DFT results

Ag₂O in #136; r2SCAN meta-GGA; density: 8.140 g/cm³; mean distance to the nearest neighbour: 2.184 Å; lattice constant a: 5.571 Å; lattice constant c: 3.046 Å; mean distance from Ag to its 3 nearest neighbours: 2.277 Å; vs measured: Ag2O (Pn-3m): density 7.143 g/cm³
Ta₂CrCo₃ in #166; r2SCAN meta-GGA; density of states within about 0.4 eV of the Fermi level: 1.163 states/eV per atom; shear modulus (Hill average): 137.9 GPa; Young's modulus (Hill average): 353.4 GPa; elastic constant C11: 470.7 GPa; elastic constant C12: 155.7 GPa; elastic constant C13: 170.9 GPa